vacancy on the P site near the interface of HfO2 and In-terminated InP (001), 4.9 Å into the InP from interface 2, the lower cation-terminated (001) face of InP against HfO2, at a site bonded to 4 In, Fermi level at the VBM of InP, against black P
functional: HISS
remark: one site in one model; not checked against measurements
formation energy of the +1 charge state: 2.04 eV
formation energy of the 0 charge state: 3.37 eV
formation energy of the -1 charge state: 4.35 eV
formation energy of the -2 charge state: 6.32 eV